Computed values

Within DFT (r2SCAN), PuCuIn₅ in P4/mmm is found to have an electronic density of states at the Fermi level N(E_F) of 0.66 per eV per atom.

Y₆Rh₅Zn in Immm was studied in DFT (r2SCAN), where its electronic density of states at the Fermi level N(E_F) equals 0.50 per eV per atom.

Within DFT (r2SCAN), BaSr₃Zn in C2/m is found to have an electronic density of states at the Fermi level N(E_F) of 0.72 per eV per atom.

Ca3Au8Si3 in C2/m was studied in DFT (r2SCAN), where its electronic density of states at the Fermi level N(E_F) equals 0.35 per eV per atom.

Within DFT (r2SCAN), LaMg₂InGa in I4mm is found to have an electronic density of states at the Fermi level N(E_F) of 0.31 per eV per atom.

Within DFT (r2SCAN), SrMg₅Ni₂ in Immm is found to have an electronic density of states at the Fermi level N(E_F) of 0.63 per eV per atom.

Within DFT (r2SCAN), Au₁₃Ga₅ in Pm is found to have an electronic density of states at the Fermi level N(E_F) of 0.23 per eV per atom.

YMgAl in P6̄2m was studied in DFT (r2SCAN), where its electronic density of states at the Fermi level N(E_F) equals 0.16 per eV per atom.